We ran PBEsol ΔSCF on r²SCAN+rVV10 geometries on a Cl atom (bonded to Hf; one of 4 alike) of intact adsorbed HfCl4 on dimer-reconstructed Si₀.₅Ge₀.₅(100) bearing OH on Si and H on Ge in all dimers, in an alternating left-right pattern along the row (θ = 0.82 nm⁻²) (remark: its lab check passed, but had no case like this; one random arrangement of the alloy) and found that its core-level Cl 2p3/2 binding energy (from the vacuum level of the adsorbate-free surface, calibrated to one measured line) is 204.07 eV.
We ran r²SCAN ΔSCF on r²SCAN+rVV10 geometries on a Cl atom (in Cl5Si2; bonded to Si; one of 5 alike) of the adsorbed product of the step O-H* + Si2Cl6 → O-Si(SiCl3)Cl2* + HCl (SiCl3 = trichlorosilyl) on Ge(100)-(2×1), with one OH and one H on each dimer, and every OH on the same side of the row (coverage 0.78 per nm²) (remark: its lab check passed, but had no case like this; the product may have lower forms) and found that its core-level Cl 2p3/2 binding energy (from the vacuum level of the adsorbate-free surface, calibrated to one measured line) is 205.31 eV.